| Crystal | Symmetry | System | Functional | Remark | Result |
|---|---|---|---|---|---|
| monoclinic SnCl3F3Si | C2/m | - | SevenNet-l3i5+D3(BJ) (machine-learned potential) | without LO-TO splitting | highest phonon wavenumber at q = 0 (without LO–TO splitting) 642 cm⁻¹ |
| cubic LiZrPdAl | P-43m | - | HSE06 | - | theoretical band gap 0.00 eV |
| cubic BaAgAlH6 | F-43m | - | PBEsol | - | density of states within about 0.2 eV of the Fermi energy 0.061 states/eV per atom |
| rhombohedral NiCu5 | R32 | - | PET-OMat-S (machine-learned potential) | - | heat of formation 0.02 eV per atom |
| orthorhombic Zr3NbSi2 | Cmcm | - | PET-OMAD-S (machine-learned potential) | - | heat of formation -0.79 eV per atom |
| trigonal Ba3Sc2HfO9 | P-3m1 | +1% biaxial strain in (0001), no Poisson relaxation | r2SCAN | - | density of states within about 0.4 eV of the Fermi energy 0.806 states/eV per atom; energy difference ΔE with respect to the unstrained lattice 2.479 meV atom⁻¹; ⟨σ_∥⟩ (tension positive) 3.070 GPa |
| YGaN2 | P3m1 | - | HSE06@PBE | - | theoretical direct band gap 2.495 eV |
| tetragonal Hf5MoRu4 | P4/mmm | - | PBEsol | - | density of states within about 0.2 eV of the Fermi energy 0.461 states/eV per atom; G_H 95.04 GPa; Young's modulus E in the Hill approximation 246.8 GPa; elastic stiffness constant C11 360.8 GPa; elastic stiffness constant C12 141.5 GPa; elastic stiffness constant C13 117.3 GPa |
| monoclinic Pd3Fe7 | C2/m | - | PET-OMat-S (machine-learned potential) | without LO-TO splitting | highest phonon wavenumber at q = 0 (without LO–TO splitting) 262 cm⁻¹ |
| orthorhombic MgIrSn2 | Cmcm | +1.5% [001] uniaxial strain | PBEsol | - | density of states within about 0.2 eV of the Fermi energy 0.284 states/eV per atom; energy difference ΔE with respect to the unstrained lattice 1.659 meV atom⁻¹; σ_uniaxial (tensile > 0) 1.856 GPa |
| MoWO6 | P4mm | -3% biaxial strain in the (001) plane | vdW-DF | - | frequency of the lowest Γ-point optical mode (negative values denote imaginary frequencies) -148.3 cm⁻¹ |
| trigonal In2SnSTe2 | P3m1 | - | HSE06 | doubtful: it relaxed to a cell whose proportions differ from the given one's by over 8% | atomic volume 29.3 Å³ per atom |
| rhombohedral Hf2PtS6 | R-3 | fixed Hf2PtSe6 cell | rev-vdW-DF2 | - | elastic stiffness constant C33 5.21 GPa; elastic stiffness constant C44 3.99 GPa; VRH Poisson's ratio 0.169 |
| Ba3Sr3Zn2CdGa3 | Imm2 | - | r2SCAN | - | atomic volume 32.2 Å³ per atom |
| orthorhombic MgNb3Ir2NiIn2 | Amm2 | - | SevenNet-0 (machine-learned potential) | - | atomic volume 17.0 Å³ per atom |
| BaSrIr2O6 | P3m1 | - | r2SCAN | - | atomic volume 14.5 Å³ per atom |
| Fe3Ir2PdNi6 | Pmm2 | +1.2% biaxial strain in the (001) plane | HSE06 | - | net spin moment 1.38 μB/atom |
| tetragonal AgScF4 | P4/mmm | - | PET-MAD-S 1.6+D3(BJ) (machine-learned potential) | - | compression modulus 106 GPa |
| triclinic C9H9NO2 | P-1 | +2.4% biaxial strain parallel to (001) | rVV10 | doubtful | harmonic mean of the directional hole effective masses 7.539 mₑ |
| tetragonal SrMnAs2 | I4/mmm | pressure: 1.5 GPa | r2SCAN | - | net spin moment 0.00 μB/atom |
| CeWO4 | C2/c | - | PBEsol+SOC | - | net spin moment 0.14 μB/atom |
| rhombohedral Cu2RhCl6 | R-3 | - | rVV10 | - | density of states within about 0.2 eV of the Fermi energy 1.022 states/eV per atom; spin polarization near the Fermi level -49.17 %; largest atomic spin magnetic moment 0.214 μ_B |
| trigonal Ni6PtGe4 | P3m1 | shear strain of +3% between the [11-20] and [0001] directions | r2SCAN | - | mean distance to the closest neighbouring atom 2.367 Å; minimum first-shell distance around Ni 2.268 Å; distance from Ni to its farthest first-shell neighbor 3.201 Å |
| trigonal CuZnO2 | P3m1 | - | r2SCAN | - | heat of formation -1.06 eV per atom |